Calculated properties

AuAs (P42/mmc) by DFT (r2SCAN) → optical reflectivity R at 450 nm 41 %, optical reflectivity R at 550 nm 48 %, optical reflectivity R at 633 nm 49 %, optical reflectivity R at 650 nm 49 %
MgAg5Ga (P4/mmm) by DFT (r2SCAN) → optical reflectivity R at 450 nm 72 %, optical reflectivity R at 550 nm 84 %, optical reflectivity R at 633 nm 87 %, optical reflectivity R at 650 nm 86 %
LaCoNi2 (R-3m) by DFT (r2SCAN) → optical reflectivity R at 450 nm 55 %, optical reflectivity R at 550 nm 56 %, optical reflectivity R at 633 nm 57 %, optical reflectivity R at 650 nm 57 %
Zr2Ta3Rh (P63/mmc) by DFT (r2SCAN) → optical reflectivity R at 450 nm 52 %, optical reflectivity R at 550 nm 61 %, optical reflectivity R at 633 nm 63 %, optical reflectivity R at 650 nm 63 %